Relaxed structures from a DFT study of these cases:
- a regular Si-Si bond with added 2 F near the interface of SiO2 on Si0.75Ge0.25(001) strained to Si
- a regular Si-Si bond near the interface of SiO2 on Si0.75Ge0.25(001) strained to Si

They can include metastable forms and reference structures, such as a clean host or a free molecule. Learned potentials proposed many of the starting structures, and made any amorphous part.

A periodic cell (F2Ge20H6O69Si113), relaxed in r2SCAN:
210
Lattice="10.8886 0 0 0 10.8886 0 0.5327 0.1803 30.2467" pbc="T T T"
O 2.807 8.209 0.134
O 8.325 2.723 0.24
Si 4.41 4.116 0.645
Si 1.646 7.117 0.575
Si 3.928 9.332 0.608
Si 1.275 1.314 0.708
Si 7.451 7.393 0.741
Si 9.142 9.117 0.731
Si 7.251 1.581 0.763
Si 9.435 3.8 0.822
Si 2.806 5.426 1.82
Si 2.824 0.055 1.947
Si 5.578 8.219 1.918
Si 8.317 5.542 1.951
Si 0.095 8.217 1.951
Si 5.69 2.779 2.058
Si 8.296 10.862 2.081
Si 0.045 2.641 2.168
Si 4.202 6.787 3.229
Si 4.215 1.41 3.307
Si 1.503 4.093 3.304
Si 1.474 9.567 3.319
Si 7.006 4.166 3.386
Si 9.701 6.819 3.357
Si 6.852 9.563 3.385
Si 9.617 1.295 3.496
Si 2.873 8.182 4.625
Si 2.878 2.772 4.682
Ge 0.141 5.427 4.742
Ge 5.532 5.461 4.715
Si 8.298 8.201 4.686
Ge 5.51 0.031 4.768
Si 8.316 2.768 4.76
Ge 0.13 10.837 4.809
Ge 1.525 1.406 6.118
Si 4.194 4.086 6.123
Ge 1.542 6.847 6.105
Ge 6.944 6.849 6.113
Si 4.157 9.505 6.112
Ge 6.935 1.42 6.15
Si 9.667 4.069 6.156
Si 9.619 9.495 6.155
Si 0.134 2.731 7.525
Si 5.549 2.768 7.517
Si 2.876 5.45 7.507
Si 8.302 5.44 7.487
Si 5.547 8.198 7.496
Si 11.011 8.173 7.496
Si 2.845 10.881 7.495
Si 8.306 10.899 7.513
Si 4.186 1.385 8.83
Si 9.649 6.812 8.832
Si 6.933 9.537 8.846
Si 9.652 1.38 8.888
Si 1.519 4.073 8.857
Si 6.95 4.093 8.866
Si 4.211 6.827 8.876
Si 1.487 9.524 8.858
Si 2.881 2.735 10.233
Ge 11.004 5.428 10.203
Si 2.859 8.197 10.235
Si 8.296 8.166 10.191
Ge 5.54 10.907 10.202
Si 8.309 2.763 10.25
Ge 5.581 5.445 10.267
Ge 11.005 10.864 10.27
Ge 6.902 1.406 11.63
Si 4.218 4.066 11.649
Si 9.65 4.121 11.643
Ge 1.5 6.799 11.623
Si 4.221 9.538 11.618
Si 9.601 9.47 11.617
Ge 1.548 1.364 11.655
Ge 6.983 6.839 11.684
Si 8.202 10.808 12.938
Si 11.027 2.78 12.956
Si 2.906 5.448 13.004
Si 10.916 8.08 12.988
Si 5.578 8.232 13.009
Si 5.571 2.776 13.08
Si 8.349 5.467 13.096
Si 2.934 10.858 13.052
Si 9.527 1.37 14.129
Si 1.487 9.345 14.24
Si 1.567 4.088 14.346
Si 4.247 6.863 14.339
Si 6.968 4.131 14.439
Si 4.265 1.402 14.474
Si 6.911 9.529 14.452
Si 9.653 6.818 14.557
F 1.449 1.277 14.882
Si 0.286 0.164 15.218
Si 8.334 2.66 15.662
Si 2.78 8.086 15.709
Si 2.971 2.85 15.849
Ge 11.091 5.365 15.815
Ge 5.686 5.638 15.786
Si 8.254 8.232 15.901
Ge 5.596 10.91 15.908
O 11.146 0.337 16.833
Si 10.052 3.554 16.95
Si 4.158 4.448 17.046
Si 3.902 9.61 17.029
O 2.158 2.188 17.149
Si 7.315 1.182 17.159
Si 1.809 6.48 17.157
Si 0.62 1.796 17.508
Ge 6.783 7.089 17.466
O 3.009 5.474 17.621
O 8.49 0.139 17.665
H 2.944 10.55 17.669
Si 8.919 9.466 17.774
O 5.005 3.913 18.327
H 9.581 3.972 18.284
O 10.366 8.951 18.312
O 6.826 2.012 18.472
O 1.178 7.013 18.559
Si 5.193 8.546 18.602
O 0.458 1.51 19.065
Si 6.296 3.39 19.134
O 9.541 6.466 19.111
F 8.067 9.011 19.079
O 7.508 4.475 19.199
Si 10.711 7.608 19.192
Si 7.967 6.045 19.36
O 5.661 9.89 19.441
O 4.624 7.506 19.744
Si 10.893 1.222 20.562
O 5.77 3.083 20.616
O 9.278 1.057 20.729
O 11.02 8.059 20.712
O 7.751 6.372 20.953
Si 5.532 10.363 20.987
O 0.666 10.697 21.021
O 4.603 0.775 21.159
O 3.175 2.926 21.292
O 0.516 2.486 21.396
Si 4.477 7.614 21.361
Si 4.658 2.347 21.526
O 6.994 10.736 21.541
O 2.969 7.18 21.745
Si 10.911 9.36 21.671
O 1.513 4.873 21.841
O 4.832 9.138 21.797
Si 8.533 0.14 21.853
O 9.333 9.624 21.948
Si 1.766 3.265 22.037
O 5.487 6.625 22.133
Si 7.001 6.127 22.375
Si 2.31 6.018 22.656
O 7.013 4.565 22.834
O 5.182 2.598 23.041
O 0.795 9.093 23.056
O 8.661 0.918 23.254
O 3.513 5.234 23.403
O 1.758 2.749 23.56
O 7.639 6.995 23.59
Si 6.234 3.545 23.835
O 1.381 6.659 23.804
H 2.268 3.21 24.234
Si 0.644 8.022 24.252
O 9.988 7.686 24.468
Si 8.088 1.219 24.722
O 7.233 2.591 24.668
O 5.428 4.437 24.925
Si 3.983 5.146 24.935
Si 8.534 7.218 24.922
O 7.172 10.839 25.184
O 2.844 4.214 25.625
O 4.066 6.615 25.582
O 1.266 8.606 25.605
O 9.357 1.454 25.7
O 8.648 5.812 25.736
O 7.948 8.387 25.89
O 5.433 8.87 25.988
H 2.799 10.579 26.035
Si 6.886 9.58 26.17
O 0.766 2.736 26.415
Si 4.544 7.698 26.686
Si 2.123 9.451 26.684
Si 10.157 2.257 26.849
Si 2.052 3.588 26.887
O 9.327 3.615 27.187
Si 8.942 5.193 27.203
O 3.238 8.425 27.308
O 3.103 2.615 27.631
O 5.261 4.181 27.668
O 6.954 10.195 27.674
O 1.648 4.823 27.836
O 5.401 6.865 27.793
O 1.123 10.02 27.82
O 10.174 6.036 27.874
O 5.388 1.47 27.954
O 10.324 1.211 28.082
O 7.594 5.365 28.074
Si 4.572 2.829 28.265
Si 6.013 5.466 28.345
Si 6.159 0.255 28.717
Si 0.561 5.567 28.767
Si 11.007 10.811 28.805
O 9.907 9.77 29.399
O 1.339 6.785 29.494
O 5.09 10.221 29.514
H 7.708 7.338 29.551
O 7.211 0.959 29.71
O 10.892 4.493 29.827
O 4.448 3.107 29.858
H 2.34 2.433 29.965
O 5.764 5.379 29.951
O 0.905 0.404 30.128

A periodic cell (F2Ge20H6O69Si113), relaxed in r2SCAN:
210
Lattice="10.8886 0 0 0 10.8886 0 0.5327 0.1803 30.2467" pbc="T T T"
O 8.329 2.696 0.241
O 2.806 8.185 0.15
Si 1.647 7.094 0.592
Si 3.924 9.309 0.621
Si 1.265 1.266 0.727
Si 4.385 4.103 0.655
Si 7.435 7.356 0.725
Si 9.12 9.082 0.711
Si 7.242 1.564 0.758
Si 9.445 3.767 0.821
Si 2.789 5.4 1.838
Si 8.305 5.503 1.932
Si 0.07 8.183 1.942
Si 5.568 8.179 1.912
Si 2.814 0.017 1.962
Si 5.669 2.746 2.048
Si 8.273 10.822 2.065
Si 0.043 2.607 2.175
Si 4.19 6.752 3.227
Si 4.205 1.371 3.307
Si 1.49 4.056 3.312
Si 9.681 6.774 3.344
Si 1.452 9.523 3.313
Si 6.994 4.125 3.368
Si 6.836 9.519 3.377
Si 9.603 1.245 3.48
Si 2.847 8.134 4.616
Si 2.857 2.721 4.681
Si 8.294 2.713 4.739
Ge 0.112 5.379 4.737
Ge 5.512 5.407 4.694
Si 8.268 8.14 4.672
Ge 0.101 10.781 4.799
Ge 5.487 10.866 4.761
Ge 1.497 1.347 6.104
Ge 6.917 1.363 6.134
Si 4.178 4.037 6.106
Si 9.638 4.007 6.14
Ge 1.515 6.797 6.092
Ge 6.912 6.782 6.1
Si 4.13 9.45 6.101
Si 9.588 9.428 6.132
Si 5.524 2.708 7.494
Si 10.986 2.66 7.507
Si 2.848 5.393 7.482
Si 8.261 5.362 7.471
Si 5.507 8.124 7.479
Si 10.967 8.106 7.478
Si 2.808 10.813 7.481
Si 8.272 10.819 7.487
Si 4.16 1.322 8.793
Si 1.491 4.009 8.816
Si 9.605 6.733 8.805
Si 1.434 9.458 8.837
Si 6.9 9.452 8.817
Si 9.618 1.285 8.861
Si 6.92 4.008 8.863
Si 4.164 6.766 8.869
Si 8.263 2.626 10.23
Si 2.847 2.668 10.186
Ge 10.956 5.336 10.156
Ge 5.54 5.373 10.241
Si 2.774 8.123 10.218
Si 8.262 8.087 10.169
Ge 5.498 10.821 10.15
Ge 10.961 10.785 10.271
Ge 6.866 1.247 11.623
Ge 1.519 1.313 11.625
Si 4.174 3.981 11.609
Si 9.646 3.967 11.572
Ge 1.397 6.718 11.602
Si 9.565 9.375 11.616
Si 4.125 9.508 11.554
Ge 6.943 6.761 11.653
Si 2.807 5.346 12.93
Si 5.471 8.191 12.894
Si 5.5 2.627 13.008
Si 11.021 2.678 12.969
Si 8.334 5.291 12.967
Si 10.856 8.002 13.025
Si 8.176 10.672 12.978
Si 2.876 10.839 13.041
Si 9.571 1.251 14.134
Si 4.138 6.796 14.179
Si 1.463 9.365 14.214
Si 6.94 3.949 14.283
Si 1.518 4.024 14.361
Si 6.794 9.357 14.433
Si 4.209 1.332 14.494
Si 9.528 6.622 14.497
Si 10.799 10.61 15.349
Ge 5.814 5.69 15.439
Si 8.351 2.579 15.606
Si 7.538 7.399 15.612
Si 2.806 8.093 15.645
Si 3.04 2.924 15.838
Ge 11.072 5.352 15.845
F 9.722 9.497 15.839
Ge 5.603 10.861 15.913
O 0.565 0.406 16.649
Si 10.043 3.508 16.925
Si 4.31 4.641 16.971
Si 1.826 6.561 17.128
Si 3.948 9.556 17.055
Si 7.323 1.182 17.168
O 2.229 2.319 17.164
Si 0.698 1.815 17.441
O 3.091 5.592 17.532
H 2.956 10.475 17.675
O 8.427 10.982 17.736
Ge 7.29 7.745 17.941
H 9.539 3.871 18.265
O 5.112 4.093 18.269
O 6.884 2.155 18.411
O 10.227 8.954 18.408
Si 8.695 9.52 18.398
O 1.253 7.171 18.534
Si 5.285 8.701 18.739
O 0.42 1.379 18.958
Si 6.381 3.537 19.098
O 7.563 4.663 19.176
O 9.755 6.427 19.326
Si 10.801 7.689 19.279
Si 8.146 6.157 19.53
O 5.72 10.071 19.56
O 4.698 7.655 19.858
F 8.426 9.706 19.963
Si 10.968 1.327 20.52
O 5.863 3.202 20.581
O 9.371 1.216 20.833
O 11.106 8.244 20.772
O 0.66 2.696 21.112
O 7.904 6.393 21.123
Si 5.62 10.522 21.12
O 0.762 10.861 21.117
O 4.658 0.917 21.237
O 3.292 3.12 21.249
Si 4.749 2.503 21.524
Si 4.581 7.752 21.476
O 7.057 10.933 21.717
O 1.601 5.053 21.756
Si 11.015 9.523 21.78
Si 1.838 3.438 21.906
O 3.066 7.348 21.86
O 4.96 9.268 21.921
Si 8.624 0.315 21.974
O 5.581 6.719 22.205
O 9.486 9.848 22.218
Si 7.08 6.204 22.505
Si 2.369 6.139 22.672
O 5.242 2.744 23.047
O 7.091 4.652 22.984
O 0.935 9.18 23.13
O 8.694 1.164 23.342
O 1.702 2.872 23.407
O 3.54 5.306 23.417
O 7.689 7.104 23.701
O 1.403 6.712 23.824
Si 6.256 3.634 23.937
H 2.188 3.278 24.132
Si 0.72 8.093 24.302
O 10.058 7.785 24.529
Si 8.058 1.29 24.806
O 7.171 2.646 24.826
O 5.413 4.526 24.995
Si 3.95 5.192 24.965
Si 8.617 7.302 25.008
O 7.17 10.853 25.163
O 2.809 4.213 25.586
O 3.98 6.644 25.652
O 1.355 8.631 25.667
O 9.289 1.452 25.84
O 8.725 5.877 25.792
O 8.028 8.458 25.985
O 5.483 8.832 25.956
H 2.821 10.658 26.091
Si 6.901 9.605 26.172
O 0.747 2.714 26.382
Si 4.559 7.723 26.712
Si 2.176 9.512 26.74
Si 10.157 2.273 26.915
Si 2.017 3.593 26.852
O 9.372 3.657 27.246
Si 8.95 5.225 27.256
O 3.315 8.522 27.371
O 3.064 2.637 27.62
O 5.224 4.188 27.686
O 6.91 10.231 27.668
O 1.584 4.834 27.777
O 5.406 6.871 27.811
O 1.152 10.055 27.867
O 5.33 1.476 27.973
O 10.135 6.078 27.988
O 7.568 5.346 28.073
O 10.372 1.252 28.163
Si 4.523 2.841 28.275
Si 5.992 5.462 28.36
Si 6.12 0.27 28.725
Si 0.558 5.556 28.79
Si 11.004 10.807 28.849
O 9.887 9.749 29.38
O 1.376 6.753 29.499
H 7.681 7.308 29.538
O 5.078 10.221 29.537
O 7.193 0.975 29.693
O 10.936 4.453 29.847
H 2.307 2.331 29.924
O 4.383 3.116 29.866
O 5.748 5.365 29.966
O 0.858 0.333 30.219

A periodic cell (F2Ge20H6O69Si113), relaxed in r2SCAN:
210
Lattice="10.8886 0 0 0 10.8886 0 0.5327 0.1803 30.2467" pbc="T T T"
O 2.825 8.22 0.143
O 8.342 2.732 0.251
Si 1.663 7.127 0.584
Si 3.945 9.344 0.617
Si 1.294 1.326 0.713
Si 4.43 4.128 0.655
Si 9.163 9.127 0.747
Si 7.269 1.589 0.772
Si 9.452 3.809 0.832
Si 7.472 7.405 0.752
Si 2.828 5.439 1.832
Si 5.599 8.234 1.926
Si 2.844 0.07 1.953
Si 8.339 5.555 1.962
Si 0.117 8.23 1.964
Si 5.712 2.793 2.068
Si 8.318 10.875 2.094
Si 0.067 2.653 2.176
Si 4.226 6.802 3.239
Si 4.236 1.424 3.317
Si 1.524 4.105 3.314
Si 1.499 9.583 3.328
Si 7.03 4.18 3.396
Si 9.723 6.831 3.369
Si 6.874 9.575 3.397
Si 9.642 1.31 3.508
Si 2.901 8.201 4.636
Si 2.902 2.788 4.695
Ge 5.559 5.479 4.724
Si 8.322 8.215 4.699
Ge 5.535 0.047 4.779
Si 8.344 2.786 4.771
Ge 0.167 5.442 4.754
Ge 0.162 10.856 4.819
Ge 1.553 1.424 6.137
Si 4.223 4.106 6.131
Ge 1.568 6.867 6.112
Ge 6.97 6.863 6.13
Si 4.186 9.522 6.127
Ge 6.964 1.437 6.158
Si 9.694 4.087 6.171
Si 9.65 9.513 6.16
Si 0.162 2.753 7.543
Si 5.584 2.79 7.523
Si 2.907 5.476 7.512
Si 8.332 5.458 7.506
Si 0.15 8.194 7.504
Si 5.577 8.218 7.514
Si 2.878 10.898 7.514
Si 8.343 10.918 7.516
Si 4.231 1.406 8.838
Si 9.679 6.84 8.845
Si 9.678 1.398 8.904
Si 1.551 4.106 8.862
Si 6.98 4.107 8.885
Si 4.236 6.85 8.894
Si 1.515 9.54 8.873
Si 6.98 9.555 8.851
Si 2.926 2.771 10.224
Ge 11.041 5.466 10.212
Si 8.332 8.191 10.214
Ge 5.606 10.935 10.204
Si 8.336 2.774 10.277
Ge 5.612 5.468 10.279
Si 2.882 8.217 10.26
Ge 11.026 10.875 10.284
Ge 1.587 1.398 11.627
Si 9.686 4.153 11.636
Si 4.278 9.571 11.598
Ge 6.946 1.41 11.684
Si 4.25 4.088 11.662
Ge 1.516 6.828 11.668
Ge 7.013 6.858 11.697
Si 9.634 9.491 11.654
Si 11.089 2.817 12.923
Si 2.931 5.456 13.025
Si 5.604 8.261 13.011
Si 8.271 10.833 13.013
Si 3.013 10.936 12.996
Si 5.587 2.794 13.106
Si 8.388 5.484 13.101
Si 10.961 8.139 13.051
Si 9.658 1.452 14.131
Si 1.627 9.485 14.173
Si 4.264 6.894 14.344
Si 1.57 4.082 14.354
Si 7.011 4.136 14.447
Si 4.266 1.409 14.496
Si 6.925 9.518 14.491
Si 9.628 6.848 14.595
Si 11.02 10.85 15.234
F 9.974 9.665 15.583
Si 8.386 2.668 15.673
Si 2.795 8.143 15.695
Si 2.977 2.866 15.841
Ge 11.093 5.382 15.803
Ge 5.68 5.621 15.761
Ge 5.605 10.914 15.923
Si 8.098 8.118 16.009
O 0.539 0.461 16.702
Si 10.075 3.592 16.975
Si 4.164 4.464 17.012
Si 7.35 1.17 17.149
Si 1.81 6.509 17.126
Si 3.91 9.631 17.056
O 2.215 2.289 17.201
Si 0.676 1.864 17.495
Ge 6.668 7.007 17.529
O 8.517 0.113 17.644
O 3.023 5.506 17.58
H 2.96 10.586 17.684
Si 8.83 9.406 17.8
O 5.01 3.894 18.282
H 9.622 4 18.318
O 10.315 8.95 18.299
O 6.842 1.999 18.457
O 1.151 7.018 18.525
Si 5.145 8.529 18.642
O 0.424 1.468 19.018
Si 6.291 3.371 19.115
O 9.506 6.469 19.101
O 7.512 4.444 19.213
Si 10.683 7.609 19.169
F 8.025 9.015 19.152
Si 7.941 6.023 19.373
O 5.636 9.87 19.475
O 4.548 7.518 19.792
Si 10.883 1.216 20.531
O 5.744 3.064 20.589
O 9.27 1.06 20.725
O 11.009 8.057 20.687
O 7.736 6.357 20.964
Si 5.522 10.359 21.016
O 0.657 10.697 21.009
O 4.58 0.765 21.174
O 0.519 2.497 21.335
O 3.166 2.932 21.294
Si 4.453 7.623 21.41
Si 4.644 2.341 21.521
O 6.984 10.755 21.555
Si 10.902 9.355 21.651
O 1.501 4.883 21.839
O 2.947 7.204 21.811
O 4.838 9.139 21.848
Si 8.53 0.143 21.852
O 9.326 9.623 21.936
Si 1.748 3.271 22.019
O 5.471 6.618 22.153
Si 6.987 6.12 22.387
Si 2.284 6.016 22.683
O 7.005 4.556 22.837
O 5.176 2.595 23.032
O 0.789 9.076 23.033
O 8.674 0.911 23.259
O 3.49 5.224 23.416
O 1.708 2.752 23.542
O 7.632 6.986 23.601
Si 6.226 3.534 23.834
O 1.344 6.643 23.831
H 2.218 3.204 24.222
Si 0.631 8.03 24.249
O 9.971 7.722 24.476
Si 8.093 1.214 24.724
O 7.226 2.578 24.664
O 5.42 4.423 24.926
Si 3.978 5.137 24.943
Si 8.528 7.22 24.929
O 7.181 10.83 25.186
O 2.841 4.204 25.632
O 4.072 6.607 25.587
O 1.266 8.632 25.588
O 9.356 1.462 25.707
O 8.668 5.814 25.739
O 7.929 8.373 25.908
O 5.422 8.88 25.999
H 2.815 10.585 26.046
Si 6.882 9.58 26.178
O 0.771 2.732 26.43
Si 4.54 7.698 26.689
Si 2.125 9.457 26.68
Si 10.157 2.26 26.858
Si 2.057 3.586 26.901
O 9.334 3.621 27.198
Si 8.953 5.201 27.21
O 3.225 8.417 27.305
O 3.112 2.619 27.649
O 5.267 4.193 27.676
O 6.959 10.203 27.679
O 1.656 4.827 27.843
O 5.401 6.874 27.8
O 1.125 10.028 27.817
O 10.184 6.043 27.885
O 5.404 1.483 27.965
O 10.322 1.214 28.092
O 7.601 5.38 28.073
Si 4.583 2.84 28.277
Si 6.02 5.478 28.35
Si 6.172 0.265 28.725
Si 0.574 5.575 28.776
Si 11.018 10.82 28.811
O 9.925 9.778 29.414
O 1.354 6.791 29.505
O 5.101 10.232 29.521
H 7.733 7.348 29.562
O 7.227 0.964 29.721
O 10.907 4.5 29.837
O 4.466 3.119 29.87
H 2.359 2.451 29.977
O 5.78 5.392 29.957
O 0.928 0.419 30.124

A periodic cell (F2Ge20H6O69Si113), relaxed in HSE06:
210
Lattice="10.8886 0 0 0 10.8886 0 0.5327 0.1803 30.2467" pbc="T T T"
O 2.816 8.18 0.182
O 8.327 2.699 0.275
Si 1.659 7.089 0.616
Si 3.932 9.305 0.648
Si 1.273 1.255 0.739
Si 4.397 4.113 0.667
Si 9.133 9.086 0.736
Si 7.245 1.563 0.781
Si 9.445 3.765 0.849
Si 7.449 7.357 0.759
Si 2.806 5.405 1.86
Si 5.577 8.178 1.935
Si 8.31 5.502 1.961
Si 0.078 8.179 1.96
Si 2.813 10.896 1.983
Si 5.668 2.745 2.06
Si 8.28 10.823 2.085
Si 0.052 2.6 2.185
Si 4.198 6.755 3.247
Si 4.204 1.37 3.318
Si 1.5 4.052 3.32
Si 1.456 9.515 3.332
Si 6.995 4.12 3.382
Si 9.688 6.774 3.361
Si 6.844 9.519 3.392
Si 9.61 1.246 3.494
Si 2.853 8.132 4.631
Si 2.862 2.72 4.691
Si 8.298 2.712 4.747
Ge 0.12 5.374 4.745
Ge 5.516 5.405 4.708
Si 8.274 8.14 4.682
Ge 0.105 10.778 4.811
Ge 5.49 10.867 4.77
Ge 1.501 1.346 6.113
Ge 6.921 1.362 6.142
Si 4.181 4.035 6.116
Si 9.642 4.005 6.146
Ge 1.52 6.793 6.102
Ge 6.918 6.782 6.109
Si 4.134 9.449 6.11
Si 9.59 9.426 6.143
Si 5.528 2.708 7.499
Si 10.987 2.659 7.512
Si 2.853 5.39 7.49
Si 8.266 5.359 7.475
Si 5.51 8.124 7.484
Si 10.97 8.104 7.483
Si 2.812 10.812 7.486
Si 8.276 10.818 7.493
Si 4.162 1.322 8.793
Si 1.494 4.007 8.817
Si 9.606 6.733 8.805
Si 6.904 9.45 8.819
Si 1.437 9.457 8.837
Si 9.62 1.286 8.862
Si 6.925 4.007 8.863
Si 4.166 6.767 8.871
Ge 5.501 10.82 10.147
Si 8.265 2.626 10.229
Si 2.85 2.667 10.182
Ge 10.958 5.336 10.154
Ge 5.545 5.373 10.238
Si 2.776 8.123 10.217
Si 8.265 8.085 10.167
Ge 10.962 10.784 10.268
Si 4.124 9.51 11.549
Ge 6.869 1.246 11.621
Ge 1.522 1.312 11.618
Si 4.176 3.98 11.6
Si 9.647 3.967 11.567
Ge 1.397 6.721 11.6
Si 9.566 9.374 11.611
Ge 6.945 6.762 11.651
Si 2.809 5.343 12.918
Si 5.47 8.193 12.885
Si 5.498 2.627 12.998
Si 11.021 2.678 12.958
Si 8.335 5.292 12.958
Si 10.857 8.008 13.022
Si 8.179 10.667 12.972
Si 2.878 10.84 13.034
Si 9.575 1.249 14.12
Si 4.134 6.798 14.162
Si 1.468 9.368 14.209
Si 6.94 3.948 14.265
Si 1.518 4.022 14.343
Si 6.791 9.357 14.422
Si 4.205 1.334 14.483
Si 9.525 6.626 14.482
Si 10.804 10.616 15.343
Ge 5.811 5.691 15.413
Si 8.35 2.579 15.581
Si 7.533 7.4 15.596
Si 2.812 8.091 15.632
Si 3.033 2.925 15.823
Ge 11.073 5.353 15.814
F 9.729 9.498 15.812
Ge 5.596 10.859 15.897
O 0.553 0.411 16.649
Si 10.039 3.514 16.892
Si 4.304 4.644 16.949
Si 3.948 9.554 17.048
Si 7.316 1.186 17.14
O 2.218 2.32 17.143
Si 1.822 6.558 17.104
Si 0.688 1.825 17.426
O 3.087 5.593 17.508
H 2.95 10.473 17.654
O 8.413 10.977 17.696
Ge 7.28 7.741 17.932
H 9.527 3.89 18.225
O 5.116 4.1 18.241
O 6.88 2.164 18.377
O 10.207 8.946 18.383
Si 8.683 9.525 18.373
O 1.234 7.17 18.5
Si 5.278 8.703 18.739
O 0.395 1.42 18.948
Si 6.378 3.539 19.073
O 7.56 4.662 19.16
O 9.748 6.429 19.32
Si 10.791 7.69 19.253
Si 8.142 6.152 19.524
O 5.709 10.072 19.555
O 4.706 7.66 19.865
F 8.424 9.747 19.929
Si 10.962 1.346 20.512
O 5.852 3.201 20.55
O 11.111 8.258 20.736
O 9.371 1.24 20.848
O 0.668 2.703 21.112
O 7.901 6.374 21.116
Si 5.618 10.529 21.112
O 0.756 10.872 21.083
O 4.657 0.923 21.222
O 3.291 3.126 21.247
Si 4.748 2.507 21.505
Si 4.591 7.763 21.481
Si 11.014 9.533 21.744
O 7.056 10.938 21.702
O 1.61 5.057 21.77
Si 1.843 3.443 21.909
O 3.082 7.347 21.863
O 4.955 9.283 21.918
Si 8.622 0.315 21.965
O 5.605 6.755 22.221
O 9.484 9.847 22.18
Si 7.095 6.212 22.51
Si 2.373 6.15 22.678
O 5.251 2.745 23.021
O 7.078 4.666 22.998
O 0.928 9.193 23.094
O 8.69 1.127 23.352
O 1.71 2.871 23.406
O 3.538 5.325 23.434
O 7.741 7.099 23.694
O 1.4 6.74 23.813
Si 6.247 3.63 23.93
H 2.163 3.295 24.139
Si 0.733 8.129 24.286
O 10.08 7.828 24.565
Si 8.056 1.286 24.809
O 7.17 2.639 24.804
O 5.39 4.49 24.998
Si 3.945 5.188 24.978
Si 8.64 7.318 25.016
O 7.165 10.862 25.194
O 2.788 4.229 25.596
O 1.405 8.692 25.618
O 4.003 6.633 25.671
O 9.289 1.472 25.835
O 8.759 5.9 25.806
O 8.021 8.465 25.982
O 5.483 8.832 25.986
Si 6.898 9.609 26.193
H 2.861 10.692 26.16
O 0.753 2.712 26.405
Si 4.561 7.717 26.732
Si 2.191 9.528 26.748
Si 10.157 2.275 26.919
Si 2.021 3.594 26.868
O 9.38 3.664 27.249
Si 8.969 5.234 27.265
O 3.307 8.51 27.375
O 3.085 2.648 27.621
O 5.257 4.183 27.704
O 6.905 10.23 27.689
O 1.588 4.818 27.811
O 5.403 6.867 27.834
O 1.134 10.038 27.859
O 5.332 1.477 28.014
O 10.153 6.073 28.008
O 7.583 5.367 28.073
O 10.362 1.238 28.154
Si 4.535 2.85 28.292
Si 6.01 5.464 28.374
Si 6.125 0.268 28.753
Si 0.567 5.548 28.817
Si 11.004 10.801 28.848
O 9.896 9.749 29.406
O 1.392 6.735 29.53
H 7.7 7.303 29.574
O 5.09 10.22 29.572
O 7.199 0.969 29.719
O 4.374 3.144 29.875
O 10.93 4.459 29.877
H 2.347 2.323 29.957
O 5.772 5.363 29.98
O 0.873 0.341 30.203
